Computed values

r²SCAN+rVV10 run on AgNO3 (silver(I) nitrate) [P-421m, no. 113] finished: calculated band gap Eg = 2.51 eV
r²SCAN+rVV10 run on chalcostibite-type copper antimony diselenide finished: average volume per atom = 23.5 Å3/atom
r²SCAN run on Ba2Mn2OSe2F2 [I4/mmm, no. 139] finished: ΔHf = -2.58 eV per atom
r²SCAN+rVV10 run on Nb2VRu3 [Pmma, no. 51] finished: mass per unit volume = 10.05 g/cm^3, cohesive energy = 6.70 eV per atom, N(EF) = 0.68 per eV per atom
r²SCAN run on Cu2ZrBr3Cl3 [P3, no. 143] finished: calculated band gap Eg = 1.51 eV
r²SCAN run on PbZrS3 [Pnma, no. 62], temperature: 300 finished: max. principal κL (300 K, BTE, r2SCAN) = 1.26 W/m-K, smallest principal value of the lattice thermal conductivity tensor at 300 K from the Boltzmann transport equation with r²SCAN = 1.13 W/m-K, ratio of largest to smallest principal lattice thermal conductivity at 300 K from the phonon Boltzmann equation at the r²SCAN level = 1.12, isotropic average of the lattice thermal conductivity tensor at 300 K without isotopic disorder (phonon Boltzmann equation, r2SCAN meta-GGA) = 1.20 W/m-K, mean phonon Γ/ω (r2SCAN, 300 K) = 6.3 %, relative coherence contribution to the lattice thermal conductivity at 300 K (r2SCAN) = 33 %
at 0 K, r²SCAN+rVV10 run on Ag2HgSI2 [Cmc21, no. 36] finished: maximum clamped Pockels coefficient r^S = 4.58 pm/V, constant-strain EO figure of merit n³r in the most favorable direction = 53.9 pm/V, maximum clamped EO figure of merit n³r/εr (εr in the field direction) = 5.29 pm/V
r²SCAN+rVV10 run on CaRu2Al2B [P4/mmm, no. 123] finished: mass per unit volume = 5.29 g/cm^3, energy relative to competing phases = 45 meV/atom, cohesive energy = 5.42 eV per atom, N(EF) = 0.36 per eV per atom
r²SCAN run on Na2Cr2O7 (sodium bichromate) [C2/m, no. 12] finished: ΔHf = -1.96 eV per atom; vs observed: Na2Cr2O7 (P-1): formation enthalpy = -1979 kJ/mol (298 K)
a calculation of effective masses (r²SCAN on HSE06's structure, without spin-orbit coupling) run on Na3La3Sn2Se8 [C2, no. 5] finished: smallest principal effective mass of holes = 0.17 mₑ, effective hole mass mh* along the direction of largest mass = 45.73 mₑ, energy separation between the highest and second-highest valence bands at the VBM k-point = 0.44 eV, closest approach in energy of the next band to the lowest conduction band in the vicinity of the CBM = 0.06 eV, smallest separation ΔE_min to the next band for near-edge hole states = 0.31 eV, energy of the lowest opposite-spin conduction state above the conduction band minimum = 0.00 eV
rev-vdW-DF2 run on Sr2IrN3 [Immm, no. 71] finished: ΔHf = -0.49 eV per atom
r²SCAN+rVV10 run on AlOBr (aluminium oxybromide) [Pmmn, no. 59] finished: maximum phonon frequency ω_max at the Gamma point (no NAC) = 793 cm^-1, frequency of the most intense Raman mode in the 120–400 cm⁻¹ range = 166 cm^-1, scattering efficiency S of the strongest band at Raman shifts from 120 to 400 cm⁻¹ = 198.5 10⁻⁹ per cm and steradian, total Raman scattering efficiency in the 120–400 cm⁻¹ range (excluding LO modes) = 199.6 10⁻⁹ per cm and steradian, Raman area ratio A_peak/A_total (strongest peak within 120–400 cm⁻¹ over full spectrum) = 73 %